DFT results

r²SCAN run on non-crystalline Ta–Au (52 at.% Ta and 48 at.% Au) (remark: a learned potential made the glass) finished: density = 17.12 g/cm3, average atomic coordination = 12.1, average distance between bonded atoms = 2.931 Å, formation energy = 0.0528 eV/atom
r2SCAN+rVV10 run on amorphous Ge32Ga16Se52 (remark: a learned potential made the glass) finished: density = 4.787 g/cm3, elastic modulus = 34.0 GPa, average atomic coordination = 3.12, average distance between bonded atoms = 2.489 Å, formation energy = -0.292 eV/atom
r2SCAN+rVV10 run on Ag–Sb–Se glass (5 at.% Ag, 39 at.% Sb and 56 at.% Se) (remark: a learned potential made the glass) finished: density = 5.405 g/cm3, elastic modulus = 19.0 GPa, average atomic coordination = 2.75, average distance between bonded atoms = 2.666 Å, formation energy = -0.167 eV/atom
r2SCAN+rVV10 run on amorphous Si95Al5 oxynitride with 20% N (remark: a learned potential made the glass) finished: density = 2.524 g/cm3, elastic modulus = 107 GPa, average number of nearest neighbors per cation = 4.01, average distance between bonded atoms = 1.660 Å, formation energy = -2.52 eV/atom
r2SCAN+rVV10 run on amorphous Ga30Si15Se55 (remark: a learned potential made the glass) finished: density = 4.342 g/cm3, elastic modulus = 34.7 GPa, average atomic coordination = 3.10, average distance between bonded atoms = 2.409 Å, formation energy = -0.455 eV/atom
r2SCAN+rVV10 run on Si-La-B-O-N glass (cation ratio Si:La:B = 65:30:5, N/(N+O) = 0.15) (remark: a learned potential made the glass) finished: density = 3.907 g/cm3, elastic modulus = 87.9 GPa, average number of nearest neighbors per cation = 4.86, average distance between bonded atoms = 2.028 Å, formation energy = -2.90 eV/atom
r2SCAN+rVV10 run on amorphous Ge50Sb20Te30 (remark: a learned potential made the glass) finished: density = 5.566 g/cm3, elastic modulus = 36.6 GPa, average atomic coordination = 3.27, formation energy = 0.109 eV/atom
r²SCAN run on non-crystalline Cu–Zr–W–B (31 at.% Cu, 19 at.% Zr, 18 at.% W and 32 at.% B) (remark: a learned potential made the glass) finished: density = 9.532 g/cm3, average atomic coordination = 11.1, average distance between bonded atoms = 2.589 Å, formation energy = -0.0949 eV/atom
r²SCAN run on non-crystalline Co–Ni–P (73 at.% Co, 11 at.% Ni and 16 at.% P) (remark: a learned potential made the glass) finished: density = 8.294 g/cm3, average atomic coordination = 12.1, average distance between bonded atoms = 2.481 Å, formation energy = -0.0636 eV/atom
r²SCAN run on amorphous Co52B23Fe20Si5 (remark: a learned potential made the glass) finished: density = 7.756 g/cm3, average atomic coordination = 12.1, average distance between bonded atoms = 2.405 Å, formation energy = -0.0417 eV/atom
r2SCAN+rVV10 run on SiCaMgAlOx glass (Si:Ca:Mg:Al = 74:14:7:5) (remark: a learned potential made the glass) finished: density = 2.504 g/cm3, elastic modulus = 71.0 GPa, average number of nearest neighbors per cation = 4.29, average distance between bonded atoms = 1.808 Å, formation energy = -3.03 eV/atom
a learned potential run on Ge–Sb–Se–S glass (11.5 at.% Ge, 24 at.% Sb, 38.1 at.% Se and 26.4 at.% S) finished: density = 4.268 g/cm3, number of atoms per unit volume = 33.77 atoms/nm³